Computed values

With r2SCAN on r2SCAN+rVV10 geometries, we obtain for a C atom (bonded to 3 H and In) of intact adsorbed InMe3 on bare, distorted (100) surface of cubic TaN (at a coverage of 0.65/nm²) (remark: the thin slab distorts; the surface is metastable, as it has a lower form; at best metastable, as a reacted form is lower) a Bader charge of C (ground state) of -0.40 e, a Bader charge of C (with the core hole, counting its charge) of -1.25 e and an adsorbate's gain of Bader electrons with the core hole (which overstates the charge transfer) of 0.48.